## otherwise H-passivated (110) surface of Si, band of the Si-H stretch of SiH bonded to three Si (2 modes per cell) at the reacting site before the step SiH2Cl2(g) → SiH2Cl* + Cl* (at two bonded surface atoms (bare Si and bare Si)), cell area 1.3 nm²
r2SCAN+rVV10 results
harmonic vibrational frequency (intensity-weighted average): 2145 cm^-1
anharmonic wavenumber estimated from a Morse potential: 2064 cm^-1
harmonic freq. (deuterated, H → D): 1542 cm^-1

## amorphous SiO2 with 4.1 OH per nm², band of the O-H stretch of hydrogen-bonded OH bonded to Si (the higher in wavenumber of 2 such; 2 modes per cell) at the reacting site after the step O-H* + SiMe3Cl → O-SiMe3* + HCl, 1.5 nm² cell
r2SCAN+rVV10 results
remark: such values missed their lab check in r2SCAN+rVV10; one small patch, and a learned potential made the glass; the product may have lower forms
harmonic vibrational frequency (intensity-weighted average): 3595 cm^-1
harmonic freq. (deuterated, H → D): 2619 cm^-1